DFT results

* hexagonal Fe6HfGe6 (#191), no spin: r2SCAN+rVV10 (remark: doubtful) mean density of states in a window of roughly ±0.4 eV centred on E_F 1.292 states/eV per atom